Simulation summary

1. LiCdSeH (R-3m): r2SCAN average volume per atom 19 Å3/atom
2. Li3Sn (Fm-3m): PBEsol computed VBM–CBM gap 0.0 eV
3. HfMn2Al5 (I4/mmm): PBEsol+DMFT largest long-lived d-shell local moment in the paramagnetic state 2.532 μB, largest instantaneous d-shell moment m_inst 2.941 μB
4. LiCu2AgZrSe4 (P-42m), shear strain of +4.5% between the [001] and [100] directions: HSE06 average nearest-neighbour interatomic distance 2.533 Å, shortest Ag–neighbor distance in the first coordination shell 2.697 Å, maximum distance from Ag to its first-shell neighbors 2.713 Å
5. V3Cr3Sb2 (R32), 10 GPa: PET-MAD-S 1.6 (machine-learned potential) average volume per atom 13 Å3/atom
6. Ag2GeTe3 (Cmc21): PBEsol (remark: doubtful: the gap is so narrow that the bands may be crossed or inverted) computed VBM–CBM gap 0.1 eV; vs expt.: Ag2GeTe3 (phase not stated): band gap 0.25 eV (existence of the compound disputed)
7. PbLa2ZrO6 (R32): r²SCAN+rVV10 electron band mass 1.69 m₀
8. MnNi2Ga3 (P4/mmm): PBEsol (remark: not the ground state) DOS near EF (about ±0.4 eV) 0.466 states/eV per atom, VRH shear modulus G 65.11 GPa, Hill Young's modulus EH 172.8 GPa, elastic stiffness constant C11 255.9 GPa, elastic stiffness constant C12 102.7 GPa, elastic stiffness constant C13 149.6 GPa
9. Li2Ta2Se3S (P3m1): PET-OMat-S (machine-learned potential) average volume per atom 18 Å3/atom
10. HfMo6P4 (P-6m2): PBEsol average volume per atom 14 Å3/atom
11. LuTe (P-6m2): r²SCAN+D3(BJ)-ATM computed VBM–CBM gap 0.0 eV
12. LuNi4Ga2Al (R-3m), biaxial ε∥ = -1%, (10-10) plane: PBEsol DOS near EF (about ±0.2 eV) 0.502 states/eV per atom, total energy per atom referenced to zero strain 1.551 meV/atom, average in-plane stress (tensile positive) -1.830 GPa
13. Cs2UO2Cl4 (C2/m), biaxial ε∥ = +1.5%, (010) plane: HSE06 computed minimum direct band gap 4.228 eV
14. Mg4Hg2STe5 (P3m1): TM (remark: doubtful: it includes the strain energy of another functional's geometry) formation energy per atom -0.6 eV per atom
15. Sc3Co2Ag3 (P-62m): PBEsol average volume per atom 17 Å3/atom
16. beta-O: LDA average volume per atom 14 Å3/atom
17. InBi2Se4 (R-3m): GFN1-xTB (tight binding) lowest optical phonon frequency at Γ (imaginary shown as negative) 24.68 1/cm
18. Co4Ni3Cu (P2/m), -2% strain applied along the [010] axis: EAM (force field) average volume per atom 11 Å3/atom
19. Al3BAs3Sb (Amm2): r2SCAN (remark: doubtful) electron band mass 0.22 m₀
20. Na2VS2F (C2/m), 8 GPa: PBEsol DOS near EF (about ±0.4 eV) 0.344 states/eV per atom, largest on-site spin moment 0.774 μB
21. PdPt5 (C2/m): CHGNet 0.3.0 (machine-learned potential) average volume per atom 16 Å3/atom
22. Zn5CdSiO8 (Immm): r²SCAN+D3(BJ) (remark: doubtful: it includes the strain energy of another functional's geometry) formation energy per atom -1.8 eV per atom
23. Fe4MnGa5 (P4/mmm): rev-vdW-DF2 net magnetic moment μ 0.4 μB/atom
24. BiAs5S2Te7 (Cm): rVV10 (remark: without LO-TO splitting) maximum zone-center phonon frequency (no LO-TO splitting) 284 1/cm
25. PbHg2S3 (Cc): LDA formation energy per atom -0.3 eV per atom
26. Sc6Co3AsP2 (C2): r2SCAN average volume per atom 17 Å3/atom
27. chlorothiazide (C7H6ClN3O4S2) (P1), biaxial ε∥ = +0.5%, (001) plane: DD-r²SCANH computed VBM–CBM gap 6.2 eV
28. TiMoNbO6 (P-31c): MACE-MPA-0 (machine-learned potential) (remark: not the ground state) lowest optical phonon frequency at Γ (imaginary shown as negative) -72.69 1/cm
29. Y3Au2Ag3 (P-62m): PET-OMat-S (machine-learned potential) average volume per atom 23 Å3/atom
30. LiBaSr3B3N6 (R-3m): DD-r²SCANH computed VBM–CBM gap 4.2 eV
31. TiRuNi3Al3 (Amm2), +1.6% strain applied along the [100] axis: r2SCAN maximum distance from Ti to its first-shell neighbors 2.982 Å, strain averaged over the two transverse directions -0.403 %
32. Zr4Ru (R-3m): PBEsol formation energy per atom -0.2 eV per atom